{"formula": "trigonal InGa2Al3As6", "sg": "No. 157", "xc": "PBE+D3", "formation energy [eV/atom]": -0.39}